DFT results

* amorphous InGaZnO$_4$ cooled from the melt at 270 K/ps, O atom (neighbours Ga at 1.86 Å (which has 4 O), Zn at 1.96 Å (5 O), In at 2.22 Å (6 O), In at 2.30 Å (5 O); 1.55 Å from the defect) at an O vacancy (charge +2; the missing O was bonded to 3 In and 1 Zn; nearest metals In at 1.8 Å, Zn at 2.2 Å, In at 2.4 Å, In at 2.6 Å and Zn at 3.3 Å): r2SCAN with half a core hole (remark: such values missed their lab check; a learned potential made the glass; includes a lasting rearrangement of the glass) change in oxygen K-edge X-ray absorption onset energy from that of the same atom without the defect 0.32 eV, shift in the center of gravity of the O K-edge absorption relative to the same atom without the defect 0.10 eV
* a-GaZnO (Ga:Zn = 1:2), O atom (neighbours Ga at 1.85 Å (which has 4 O), Ga at 1.90 Å (4 O), Zn at 1.94 Å (4 O); 2.88 Å from the defect) at an O vacancy (charge +2; the missing O was bonded to 1 Ga and 3 Zn; nearest metals Zn at 2.1 Å, Ga at 2.3 Å, Zn at 2.5 Å, Zn at 2.7 Å and Zn at 2.9 Å): r2SCAN with half a core hole (remark: such values missed their lab check; a learned potential made the glass; includes a lasting rearrangement of the glass) change in oxygen K-edge X-ray absorption onset energy from that of the same atom without the defect 0.11 eV, shift in the center of gravity of the O K-edge absorption relative to the same atom without the defect -0.20 eV
* a-InGaZnO (In:Ga:Zn = 1:4:1), O atom (neighbours Ga at 1.79 Å (which has 4 O), Ga at 1.84 Å (4 O), Ga at 1.93 Å (5 O); 2.23 Å from the defect) at an O vacancy (charge +2; the missing O was bonded to 3 Ga; nearest metals Ga at 2.4 Å, Ga at 2.7 Å, Ga at 2.9 Å, Ga at 3.3 Å and Ga at 3.5 Å): LAK with a full core hole on r2SCAN geometries (remark: such values missed their lab check; a learned potential made the glass) change in oxygen K-edge X-ray absorption onset energy from that of the same atom without the defect 0.33 eV, shift in the center of gravity of the O K-edge absorption relative to the same atom without the defect 0.09 eV
* a-InGaZnO (In:Ga:Zn = 1:1:4), O atom (of a hydroxyl; neighbours Zn at 1.99 Å (which has 4 O), Ga at 2.01 Å (4 O), Zn at 2.25 Å (4 O); H at 0.992 Å; 0.99 Å from the defect) at interstitial H (charge +1; as a hydroxyl; nearest metals Zn at 2.4 Å, Ga at 2.4 Å, Zn at 2.6 Å, In at 2.7 Å and Ga at 3.3 Å): LAK with a full core hole on r2SCAN geometries (remark: such values missed their lab check; a learned potential made the glass; includes a lasting rearrangement of the glass) change in oxygen K-edge X-ray absorption onset energy from that of the same atom without the defect 1.98 eV, shift in the center of gravity of the O K-edge absorption relative to the same atom without the defect 0.76 eV
* a-InGaO (In:Ga = 1:2), O atom (neighbours Ga at 1.81 Å (which has 4 O), In at 2.08 Å (5 O), In at 2.26 Å (5 O); 2.54 Å from the defect) at an O vacancy (charge 0; the missing O was bonded to 2 In and 1 Ga; nearest metals Ga at 1.5 Å, In at 1.8 Å, In at 2.3 Å, Ga at 3.4 Å and Ga at 3.4 Å): r2SCAN with a full core hole (remark: such values missed their lab check; a learned potential made the glass) change in oxygen K-edge X-ray absorption onset energy from that of the same atom without the defect -0.49 eV, shift in the center of gravity of the O K-edge absorption relative to the same atom without the defect -0.27 eV
* a-InZnO (In:Zn = 5:1), O atom (neighbours Zn at 2.05 Å (which has 5 O), In at 2.14 Å (5 O), In at 2.17 Å (6 O), In at 2.17 Å (5 O); 3.39 Å from the defect) at an O vacancy (charge +2; the missing O was bonded to 3 In and 1 Zn; nearest metals Zn at 1.3 Å, In at 2.3 Å, In at 2.4 Å, In at 2.9 Å and Zn at 3.2 Å): r2SCAN with a full core hole (remark: such values missed their lab check; a learned potential made the glass; includes a lasting rearrangement of the glass) change in oxygen K-edge X-ray absorption onset energy from that of the same atom without the defect -0.25 eV, shift in the center of gravity of the O K-edge absorption relative to the same atom without the defect -0.06 eV
* amorphous In-Ga oxide (In:Ga = 2:1), O atom (of a hydroxyl; neighbours In at 2.18 Å (which has 6 O), Ga at 2.24 Å (6 O), In at 2.25 Å (6 O); H at 0.979 Å; 0.98 Å from the defect) at interstitial H (charge +1; as a hydroxyl; nearest metals Ga at 2.6 Å, In at 2.7 Å, In at 2.8 Å, In at 2.8 Å and Ga at 3.1 Å): r2SCAN with a full core hole (remark: such values missed their lab check; a learned potential made the glass) change in oxygen K-edge X-ray absorption onset energy from that of the same atom without the defect 2.38 eV, shift in the center of gravity of the O K-edge absorption relative to the same atom without the defect 0.81 eV
* amorphous In-Zn oxide (In:Zn = 2:1), O atom (neighbours Zn at 2.05 Å (which has 4 O), In at 2.05 Å (5 O), Zn at 2.07 Å (4 O), In at 2.28 Å (5 O); 2.5 Å from the defect) at an O vacancy (charge +2; the missing O was bonded to 1 In and 3 Zn; nearest metals Zn at 2.0 Å, Zn at 2.0 Å, Zn at 2.3 Å, In at 2.7 Å and In at 3.3 Å): r2SCAN with half a core hole (remark: such values missed their lab check; a learned potential made the glass) change in oxygen K-edge X-ray absorption onset energy from that of the same atom without the defect -0.44 eV, shift in the center of gravity of the O K-edge absorption relative to the same atom without the defect -0.12 eV
* a-InZnO (In:Zn = 1:2), O atom (neighbours Zn at 2.01 Å (which has 4 O), Zn at 2.03 Å (5 O), In at 2.05 Å (4 O), In at 2.25 Å (4 O); 2.44 Å from the defect) at an O vacancy (charge 0; the missing O was bonded to 4 In; nearest metals In at 1.7 Å, In at 1.8 Å, In at 2.5 Å, Zn at 2.9 Å and In at 2.9 Å): r2SCAN with a full core hole (remark: such values missed their lab check; a learned potential made the glass; includes a lasting rearrangement of the glass) change in oxygen K-edge X-ray absorption onset energy from that of the same atom without the defect -0.37 eV, shift in the center of gravity of the O K-edge absorption relative to the same atom without the defect -0.06 eV
* a-InZnO (In:Zn = 1:3), O atom (neighbours Zn at 1.90 Å (which has 4 O), Zn at 2.02 Å (4 O), Zn at 2.04 Å (4 O), In at 2.07 Å (5 O); 2.38 Å from the defect) at an O vacancy (charge +2; the missing O was bonded to 2 In and 2 Zn; nearest metals Zn at 2.3 Å, Zn at 2.4 Å, In at 2.5 Å, In at 2.6 Å and Zn at 2.9 Å): r2SCAN with a full core hole (remark: such values missed their lab check; a learned potential made the glass) change in oxygen K-edge X-ray absorption onset energy from that of the same atom without the defect -0.17 eV, shift in the center of gravity of the O K-edge absorption relative to the same atom without the defect 0.14 eV
* a-GaZnO (Ga:Zn = 1:1), O atom (neighbours Ga at 1.86 Å (which has 4 O), Ga at 1.86 Å (5 O), Zn at 2.21 Å (4 O), Zn at 2.27 Å (5 O); 2.61 Å from the defect) at an O vacancy (charge +2; the missing O was bonded to 2 Ga and 1 Zn; nearest metals Zn at 1.5 Å, Ga at 2.1 Å, Ga at 2.9 Å, Zn at 3.1 Å and Ga at 3.3 Å): r2SCAN with a full core hole (remark: such values missed their lab check; a learned potential made the glass; includes a lasting rearrangement of the glass) change in oxygen K-edge X-ray absorption onset energy from that of the same atom without the defect -0.29 eV, shift in the center of gravity of the O K-edge absorption relative to the same atom without the defect -0.28 eV